| compound | system | theory | result |
|---|---|---|---|
| Int-1 of uncatalysed aqueous hydrolysis of Si–N in the SiCN model cluster SiF3–N(CH3)SiH3 | 3 further explicit waters, in pure water, associative path; at this point: adduct | B3LYP-D4/C-PCM | Si-N distance (bond to the leaving group) 1.720 Å; Si-O distance (new bond) 1.737 Å; angle between the new bond and the bond to the leaving group 124 degrees |
| second saddle point along the path for aqueous-phase Si–N cleavage by H2PO4⁻ in a Si(NHSiH3)(NH2)2–NH2 cluster representing silicon nitride | 3 further explicit waters, etchant at 1 mol/L, associative path; at this point: Si-N breaks | B3LYP-D4/C-PCM | Si-N distance (bond to the leaving group) 2.678 Å; magnitude of the imaginary frequency 118 cm-1 |
| transition state of the gas-phase silylation Ir(Me-amd)(CO)2 + Si2H6 → Ir(SiH3)(CO)2 + SiH3N(C(CH3)(NCH3))(CH3) | singlet path, step 1 of 2; Me-amd: N,N'-dimethylacetamidinate | ωB97X-D3(BJ) | Si-N distance (bond that the reaction forms) 2.88 Å; Si-N Mayer bond order (bond that the reaction forms) 0.02 |
| third intermediate in the aqueous cleavage of the Si-N bond of Si(NHSiH3)(NH2)2-NHSiH3 (a cluster model of silicon nitride) by HF2⁻ with NH4⁺ | 3 further explicit waters, etchant at 1 mol/L, its parts already together, associative path; at this point: adduct | B3LYP-D4/C-PCM | Si-N distance (bond to the leaving group) 1.821 Å |
| reactant complex of the gas-phase protolysis SiH(N(CH3)2)3 + HCOOH → SiH(N(CH3)2)2(OCHO) + HN(CH3)2 | calculated as a singlet | ωB97X-D3(BJ) | Si-N distance (bond that the reaction breaks) 1.75 Å; Si-N Mayer bond order (bond that the reaction breaks) 0.99; H-O distance (bond that the reaction breaks) 1.01 Å; H-O Mayer bond order (bond that the reaction breaks) 0.86; Si-O distance (bond that the reaction forms) 3.57 Å; Si-O Mayer bond order (bond that the reaction forms) 0.00 |
| fourth intermediate in the aqueous cleavage of the Si-N bond of SiF2-NH in the ring SiF2NH(SiH2NH)3 (a cluster model of silicon nitride) by HF2⁻ | 3 further explicit waters, etchant at 1 mol/L, associative path; at this point: adduct | B3LYP-D4/C-PCM | Si-N distance (bond to the leaving group) 1.961 Å; Si-O distance (new bond) 1.868 Å; angle between the new bond and the bond to the leaving group 83 degrees |
| fifth transition state in the aqueous cleavage of the Si-N bond of SiCl(OH)2-NHSiH3 (a cluster model of nitride with leftover Cl) by HF with H3PO4 | 3 further explicit waters, etchant at 1 mol/L, its parts already together, associative path; at this point: Si-N breaks | B3LYP-D4/C-PCM | Si-N distance (bond to the leaving group) 2.929 Å; magnitude of the imaginary frequency 55 cm-1 |
| second intermediate in the aqueous cleavage of the Si-N bond of Si(NH2)3-N(SiH3)2 (a cluster model of silicon nitride) by water (helped by acetic acid) | 3 further explicit waters, etchant at 1 mol/L, associative path; at this point: adduct | B3LYP-D4/C-PCM | Si-N distance (bond to the leaving group) 1.777 Å; Si-O distance (new bond) 1.770 Å; angle between the new bond and the bond to the leaving group 98 degrees |
| Si(NHSiH3)2(NH2)-NH2 cluster (model of Si3N4) at the intermediate of aqueous Si-N bond cleavage by the H2F3⁻ anion | 3 further explicit waters, etchant at 1 mol/L, associative path; at this point: adduct | B3LYP-D4/C-PCM | Si-N distance (bond to the leaving group) 1.991 Å; Si-F distance (new bond) 1.740 Å; angle between the new bond and the bond to the leaving group 180 degrees |
| second intermediate that forms as the H2F3⁻ ion splits the Si–N bond of an aqueous Si(NH2)(OH)2-N(SiH3)2 cluster used to model Si3N4 | 3 further explicit waters, etchant at 1 mol/L, associative path; at this point: adduct | B3LYP-D4/C-PCM | Si-N distance (bond to the leaving group) 1.836 Å |
| fourth transition state in the aqueous cleavage of the Si-N bond of Si(OH)F2-NHSiH3 (a cluster model of silicon nitride) by F⁻ with NH4⁺ | 3 further explicit waters, etchant at 1 mol/L, its parts already together, associative path; at this point: Si-N breaks | B3LYP-D4/C-PCM | Si-N distance (bond to the leaving group) 2.318 Å; magnitude of the imaginary frequency 171 cm-1 |
| fifth intermediate in the aqueous cleavage of the Si-N bond of Si(NHSiH3)(NH2)2-NH2 (a cluster model of silicon nitride) by HF with HCl | 3 further explicit waters, etchant at 1 mol/L, its parts already together, associative path; at this point: adduct | B3LYP-D4/C-PCM | Si-N distance (bond to the leaving group) 1.935 Å; Si-O distance (new bond) 1.659 Å; angle between the new bond and the bond to the leaving group 92 degrees |
| transition state of the gas-phase protolysis SiH(N(CH3)2)3 + N2H4 → SiH(N(CH3)2)2(NHNH2) + HN(CH3)2 | on the singlet surface | ωB97X-D3(BJ) | Si-N distance (breaking bond) 1.94 Å; Si-N Mayer bond order (breaking bond) 0.72; H-N distance (breaking bond) 1.32 Å; H-N Mayer bond order (breaking bond) 0.44; Si-N distance (forming bond) 2.01 Å; Si-N Mayer bond order (forming bond) 0.75 |
| second transition state (TS2) of neutral aqueous hydrolysis of the Si–N bond in the Si3N4 cluster model SiF3–NHSiH3 | 1 further explicit water, in pure water, associative path; at this point: 2 H transfers | B3LYP-D4/C-PCM | Si-N distance (bond to the leaving group) 1.742 Å; magnitude of the imaginary frequency 118 cm-1 |
| third intermediate along the aqueous H3PO4 etching pathway of SiCN, modeled as Si-N bond cleavage in the SiF3-NHSi(CH3)3 cluster | 3 further explicit waters, etchant at 1 mol/L, associative path; at this point: adduct | B3LYP-D4/C-PCM | Si-N distance (bond to the leaving group) 1.913 Å |
| gas-phase addition WOF4 + SiH3N(CH3)2 → W(N(CH3)2)(SiH3O)F4 | - | ωB97X-V | Si-N distance (broken bond, in the product) 4.37 Å; Si-N Mayer bond order (broken bond, in the product) 0.00; W-N distance (new bond in the product) 1.92 Å; W-N Mayer bond order (new bond in the product) 1.30; Si-O distance (new bond in the product) 1.67 Å; Si-O Mayer bond order (new bond in the product) 0.97 |